DFT results

Formula & Space group & Functional & States at Fermi level with spin-orbit coupling [per eV per atom] \\
\hline
Ba$_{2}$SrTe$_{2}$ & P4/mbm & r2SCAN+rVV10 & 0.19 \\
YAu$_{2}$Zn$_{3}$ & P6/mmm & r²SCAN & 0.38 \\
Ba$_{3}$BiAs & Cmmm & r2SCAN+rVV10 & 0.03 \\
Ce$_{2}$NpN$_{4}$ & Pbam & r²SCAN & 0.50 \\
Y$_{3}$AsTe$_{2}$ & P$\bar{3}$m1 & r2SCAN+rVV10 & 0.43 \\
GaTi$_{2}$Te$_{4}$ & C2/m & r2SCAN+rVV10 & 0.51 \\
MgIn$_{2}$Sn$_{3}$ & Cmmm & r²SCAN & 0.44 \\
SnHgCu$_2$Te$_2$S$_2$ & Fmm2, #42 & r2SCAN+rVV10 & 0.03 \\